TiC in #225, Niᵢ diffusion | RPBE on r2SCAN geometries (remark: not checked against measurements) | E_m (3D) 1.42 eV | dissolution energy of Ni at the rate-limiting saddle point (reference: bulk nickel) 6.32 eV
pristine Cu(111), C atom (bonded to H and 2 C; one of 4 alike) of intact adsorbed benzotriazole, adsorbate coverage of 1.14 per nm² | RPBE ΔSCF on r2SCAN+rVV10 geometries (remark: not checked against measurements) | core-level C 1s binding-energy shift (relative to C bonded to H and 2 C in gaseous benzotriazole, 1.38 and 1.40 Å from its heavy neighbours, after adding the adsorbate-free surface's work function) -1.39 eV
gaseous Rh(NMe2)3, name: tris(dimethylamido)rhodium | ωB97X-D3(BJ) | Hirshfeld charge of the rhodium atom 0.36 e | Hirshfeld charge per dimethylamido ligand -0.12 e
H at the Ru(0001)/TiN(111) coincidence interface with Ti-terminated TiN, 1 solute per 1.01 nm², 16:13 surface unit cell match, twist angle 13.9°, TiN strain 0.3% and 0.3% | PBEsol (remark: the same calculation in r2SCAN missed its lab check; an idealized interface, with no sites tried inside the TiN; the conductor would break within itself first) | change in ideal work of separation per segregant atom, Rice-Wang thermodynamic model, segregant on the TiN fracture surface (negative if embrittling) -1.01 eV
the gas-phase dissociation GeCl3(OSiMe3)⁻ → GeCl3 + OSiMe3⁻ | ωB97M-V//ωB97X-D3(BJ) (remark: not checked against measurements) | energy change on dissociation at 0 K 3.17 eV
cyclo[CH2CH2CH2CH2CH] adsorbed on Al-terminated RuAl(100) | rev-vdW-DF2 (remark: this method missed its lab check) | formation energy with CH₄(g) and H₂(g) as reference states 3.27 eV
fluorinated α-Al2O3(0001), with 5.1 terminal F and 5.1 bridging F per nm², etch step *AlF2 + HF(g) → *AlF2-F + H (on 1 O) (HF splitting its H-F bond), simulation box with 1.37 nm² in-plane area | r2SCAN+rVV10 (remark: not checked against measurements) | binding energy of the reactant to the surface (negative if bound) -0.92 eV
gas-phase dissociative electron attachment e⁻ + WCpH → WCp + H⁻ | ωB97M-V//ωB97X-D3(BJ) (remark: not checked against measurements; a ground state's spin is unsure; a structure keeps a stray imaginary mode) | 0 K thermochemical threshold energy 2.86 eV